DFT results

transition-state theory on rev-vdW-DF2//r2SCAN+rVV10 gives the ligand transfer F* + Si(CH3)4 → CH3* + SiF(CH3)3, which hands CH3 to a top Sc atom (originally bonded to 5 F) on ScF3(100), fivefold site (simulation cell with a 1.62 nm² cross-section parallel to the surface) (remark: r2SCAN+rVV10 missed its lab check on barriers; the products lie above the transition state) a log10 of the surface reaction rate constant in s⁻¹ at 150 °C, from the adsorbed state of -9.7, a log10 of the surface reaction rate constant in s⁻¹ at 250 °C, from the adsorbed state of -5.5 and a log10 of the surface reaction rate constant in s⁻¹ at 350 °C, from the adsorbed state of -2.6.

transition-state theory on r2SCAN+rVV10 predicts that the reaction C6H6N* + H2O → aniline + OH* at a full inhibitor layer of aniline (bound by aniline → C6H6N* + ½ H2; 2.0 per nm²) on clean (110) surface of tungsten (10 Pa gas pressure, 1.48 nm² cell) (remark: this method missed its lab check on layers' densities and losses) has a kB T² d ln k_des/dT for the gaseous product at 250 °C of 2.88 eV, a log10(A_des / s⁻¹) for the gaseous product at 250 °C of 20.1 and a lg(k_des/s⁻¹) for gaseous product desorption, T = 250 °C of -7.6.

ωB97M(2)//PBE0-D3(BJ) predicts that the gas-phase reaction BH2N(C(CH3)(NCH(CH3)2))(CH(CH3)2) → BH2N(C(CH3)(NCHCH3))(CH(CH3)2) + CH3 (remark: not checked against measurements) has a reaction enthalpy ΔrH at T = 298 K of 332.7 kJ/mol.

r2SCAN+rVV10 predicts that dicobalt hexacarbonyl tert-butylacetylene adsorbed on bare amorphous InGaZnO4 (molecularly adsorbed at 0.86 per nm²) (remark: one small patch, and a learned potential made the glass) has a net charge of the adsorbed species by Bader partitioning of 0.01 e and a vacuum-level change caused by the adsorbate of -0.53 eV.

HSE06 (partly with r2SCAN force constants) + T-matrix and Boltzmann transport predicts that Zn on Al's site in alpha-Al2O3 in R-3c (charge -1, no free-carrier scattering, 1e20 defects/cm³) (remark: the same calculation in r2SCAN missed its lab check on dopants that give free carriers; the defect's scattering is probably a little low) has a mean phonon scattering rate at 2 THz due solely to defect-induced IFC changes of 0.12 ns⁻¹, a mean phonon scattering rate at 3 THz due solely to defect-induced IFC changes of 0.63 ns⁻¹, a mean phonon scattering rate at 4 THz due solely to defect-induced IFC changes of 2.2 ns⁻¹, a mean phonon scattering rate at 6 THz due solely to defect-induced IFC changes of 31 ns⁻¹, a mean phonon scattering rate at 8 THz due solely to defect-induced IFC changes of 65 ns⁻¹ and a mean phonon scattering rate at 12 THz due solely to defect-induced IFC changes of 99 ns⁻¹.

ωB97M-V/SMD//B3LYP-D4 predicts that the aqueous cleavage of the Si-C bond of Si(OH)3-CH2OH (a cluster model of a low-k film, as made or after a plasma) by HF (3 further explicit waters, etchant at 1 mol/L, associative path) (remark: this method missed its lab check) has a free energy of the pre-reaction complex with respect to the isolated reactants at 25 °C of 22.0 kJ/mol, a G(TS1) − ΣG(isolated reactants) at 25 °C (Si–F bond formation and 3 H transfers) of 60.3 kJ/mol, a G(adduct intermediate) − G(separated reactants) at 25 °C of 18.2 kJ/mol, a free energy of the second transition state (Si–C bond breaking, 4 hydrogen transfers) with respect to the isolated reactants at 25 °C of 152.7 kJ/mol and a ΔG(separated reactants → product complex) at 25 °C of -115.8 kJ/mol.

RPBE-D3//r2SCAN+rVV10 gives Sn(NMe2)4 adsorbed on a free monolayer of MoS2, with one top S in 16 missing (molecularly adsorbed at 0.72 per nm²) (remark: not checked against measurements) a ΔE_ads (negative means binding) of -0.87 eV.

transition-state theory on rev-vdW-DF2//r2SCAN+rVV10 predicts that the reaction [C4H4N]* + Ru(tmm)(CO)3 → [C4H4N]Ru(tmm)(CO)2* + CO (Ru(tmm)(CO)3 = tricarbonyl(trimethylenemethane)ruthenium) at a full inhibitor layer of pyrrole (bound by pyrrole → C4H4N* + ½ H2; 3.9 per nm²) on clean TiN (100) facet (10 Pa gas pressure, 1.78 nm² cell) (remark: not checked against measurements; a higher saddle may lie on the way; from a constrained structure, not a true saddle; with estimated vibrations) has a decadic logarithm of the reaction probability per incident molecule at 250 °C of -23.5.

ωB97M-V//ωB97X-D3(BJ) predicts that the gas-phase dissociation BOF⁺ → BF + O⁺ (remark: not checked against measurements; unsure, as CCSD(T) disagrees) has an E_diss at 0 K of 8.23 eV.

binary-encounter-Bethe (BEB) theory on Hartree-Fock orbitals with an ωB97M-V threshold predicts that gaseous BCl2(OPh) (name: dichloro(phenoxy)borane) (remark: not checked against measurements) has a maximum total electron-impact ionization cross section of 20.3 Å² and an electron energy at the ionization cross section maximum of 77 eV.

harmonic transition-state theory on RPBE//rev-vdW-DF2 gives the dissociation of adsorbed CH3OH into adsorbed CH2OH and H on Mo(110) with 2.3 preadsorbed Cp ligands per nm² (1.75 nm² of surface per periodic cell) (remark: the reactant is unbound in this method, so this means little) a log10 of the forward rate coefficient in s⁻¹ at 200 °C of 4.1, a log10 of the forward rate coefficient in s⁻¹ at 300 °C of 5.6 and a log10 of the forward rate coefficient in s⁻¹ at 400 °C of 6.6.

r2SCAN+rVV10 gives interstitial C in α-As2Te3 in C2/m a carbon Bader net charge at a total defect charge of +4 of -1.01 e, a carbon Bader net charge at a total defect charge of +2 of -1.05 e, a carbon Bader net charge at a total defect charge of +1 of -1.08 e and a carbon Bader net charge at a total defect charge of 0 of -1.04 e.